Simulation summary

With r2SCAN, we obtain for the recoil ejection of O from the surface of initially clean W(110) with 3.5 O atoms added per nm² (momentum imparted along the outward normal to the topmost atom, O, held to the surface by 3 O-W bonds, 0.85 nm² surface cell at 0 K) a mean length of its O-W bonds to the surface (before the kick) of 2.07 Å, a Bader charge of the kicked O (before the kick) of -1.08 e and a mean Bader charge of the W bonded to it (before the kick) of 0.27 e.